| Crystal | Space group | Case | Theory | Remark | no. of unpaired e⁻ (charge +3) | no. of unpaired e⁻ (charge +2) | no. of unpaired e⁻ (charge 0) | no. of unpaired e⁻ (charge -1) | no. of unpaired e⁻ (charge -2) | no. of unpaired e⁻ (charge -3) |
|---|---|---|---|---|---|---|---|---|---|---|
| cubic Y2O3 | Ia-3 | B on O's site | r2SCAN with HSE06 band edges | further charges may be stable | 0.00 | 1 | 1 | 0.00 | 1 | 0.00 |